Computed values

## wurtzite ZnO, Cr on the Zn site (CrZn), charge state +2, 2 unpaired electrons, free-carrier scattering neglected, defect concentration 1 × 10²⁰ cm⁻³, directionally averaged
PBEsol (partly with r2SCAN force constants) + T-matrix and Boltzmann transport results
remark: the same calculation in r2SCAN missed its lab check on dopants that give free carriers; the defect's scattering is probably a little low; leaves out scattering by the defect's spin or reorientation
lattice thermal conductivity κL at 300 K including only the force-constant perturbation of the defect: 35.6 W/m-K

## amorphous gallium zinc oxide with an atomic Ga:Zn ratio of 1:2, O atom (bonded to 1 Ga and 3 Zn; to 1 Ga and 2 Zn without the defect; 2.39 Å from the defect) at an O vacancy (charge +2; the missing O was bonded to 1 Ga and 3 Zn; nearest metals Ga at 1.8 Å, Zn at 2.2 Å, Zn at 2.3 Å, Zn at 2.3 Å and Zn at 3.1 Å)
DFT-r2SCAN results
remark: not checked against measurements; a learned potential made the glass; without the cell's charged background, about 0.2 eV higher per unit of positive charge; with the core hole its sign may differ
initial-state O 1s core-level binding energy shift relative to the O average in the defect-free film: 0.28 eV
ΔEB(O 1s, initial state) with respect to the same site in the defect-free cell: 0.89 eV

## a-In–Ga–Zn–O with cation ratio In:Ga:Zn = 1:1:2, Ga atom (bonded to 4 O; 3.98 Å from the defect) at interstitial H (charge +1; as a hydroxyl; nearest metals In at 2.7 Å, In at 2.8 Å, Zn at 2.9 Å, Zn at 2.9 Å and Ga at 3.1 Å)
LAK on r2SCAN geometries results
remark: such values missed their lab check; a learned potential made the glass
C_Q(⁷¹Ga): -12.3 MHz

## a-In–Ga–Zn–O with cation ratio In:Ga:Zn = 2:3:1, O atom (neighbours Ga at 1.84 Å (which has 4 O), Ga at 1.89 Å (5 O), Zn at 1.94 Å (4 O)), no defects, quench #3, broadening = 1 eV, energy calibrated to expt. ZnO peak
r2SCAN with a full core hole results
remark: not checked against measurements; a learned potential made the glass
O K-edge XAS peak cross-section (1st of 3 peaks): 1.59 Mb
O K-edge XAS intensity at the top of peak 2 of 3 (as a cross section): 0.54 Mb
O K-edge XAS peak height (absolute cross section, 3rd of 3 peaks): 0.43 Mb

## aqueous YF2(H2O)-OY(OH)2(H2O) + F⁻ reaction (Y–O cleavage, Y2O3 cluster model), plus 3 explicit H2O, etchant conc. 1 M, route beginning with attachment of the incoming group to the metal
LC-ωPBE-D3(BJ)/SMD//B3LYP-D4 results
remark: this method missed its lab check; the change with temperature is unreliable; the metal has fewer neighbors than in many solids, so may react far more easily than its film; the metal may hold too few waters; ωB97M-V's barriers on metals are below measured ones; forms with a further bridge, which can be much lower, were left out
log10 of the Eyring rate constant per bond (s⁻¹) at 80 °C and 1 M etchant: 7.1

## Al8SbAs7 (F-43m, No. 216), S on the As site (SAs), ordered alloy, 24g site, 4 Al neighbours at a mean 2.47 Å
r2SCAN with HSE06 band edges results
remark: this method missed its lab check
highest stable charge state: 1 e
lower limit of the stable charge states: 0.00 e

## Ru-Al compound RuAl (Pm-3m, No. 221), disorder due to antisite defects, degree of long-range order 0.00 on a scale from 0 (random) to 1 (ordered), ferromagnetic initial guess
DFT-PBEsol results
remark: a cell changed shape, which a film might not allow; it may no longer have this structure; relaxed without spin
density of states at the Fermi level: 0.67 states/(eV atom)
ΔE per atom with respect to the ideal crystal: 0.326 eV atom⁻¹

## reaction MoHCp2* → MoH(Cp)* + (Cp)* on Si-terminated Mo5Si3(110)
r2SCAN+rVV10//rev-vdW-DF2 results
remark: this method puts whole depositions too far uphill
reaction energy with each species adsorbed separately: -0.98 eV